DFT results

Measurements on CrB2 (P6/mmm) find a formation enthalpy of -130 kJ/mol (298 K). Within DFT-PBEsol, AlB2-type chromium diboride [P6/mmm] (remark: not the ground state) is found to have a formation energy per atom of -0.4 eV per atom.

Within DFT-PBEsol, MnNi2TiO6 [R3] is found to have a formation energy per atom of -1.8 eV per atom.

Li2WNi3O8 [P6_3mc] was studied in PBE+U, where its formation energy per atom equals -1.7 eV per atom.

cubic inverse perovskite Ca3SiO was studied in SevenNet-l3i5 (machine-learned potential), where its formation energy per atom equals -1.5 eV per atom.

Within PBE+D3(BJ), Cu2TiP2Cl2 [Fmm2] is found to have a formation energy per atom of -0.4 eV per atom.

Within optB86b-vdW, K4CdAsP [R3m] is found to have a formation energy per atom of -0.4 eV per atom.

Within DFT (r2SCAN), cubic Ba2BiTaO6 (remark: doubtful: it includes the strain energy of another functional's geometry) is found to have a formation energy per atom of -2.8 eV per atom.

ordered Sn0.5Ge0.5Se0.75Te0.25 [Pm] was studied in DFT (LDA) (remark: doubtful: it includes the strain energy of another functional's geometry), where its formation energy per atom equals -0.2 eV per atom.

ordered MoS0.75Se0.5Te0.75 [Pm] was studied in DFT (LDA) (remark: doubtful: it includes the strain energy of another functional's geometry), where its formation energy per atom equals -0.7 eV per atom.

Within MACE-MPA-0 (machine-learned potential), Nb3Ir [Pm-3n] is found to have a formation energy per atom of -0.4 eV per atom.

Experiment gives LaAs (Fm-3m) a formation enthalpy of -73 kcal/mol (NaCl structure). Within PET-MAD-S 1.6 (machine-learned potential), rock-salt LaAs [Fm-3m] is found to have a formation energy per atom of -1.8 eV per atom.

Mn2AsP2 [P6_3/mmc] was studied in rev-vdW-DF2, where its formation energy per atom equals -0.2 eV per atom.